First-principles data

| Compound | Space group | Case | Method | Ionisation energy [eV] |
|---|---|---|---|---|
| vacancy-ordered double perovskite potassium bromoplatinate | Fm-3m | (111) facet, 18.3 Å thin film | PBE | 6.25 |
| rhombohedral GaSbP6 | R3m | (11-20) facet, 7.3 Å thin film | PBEsol | 5.03 |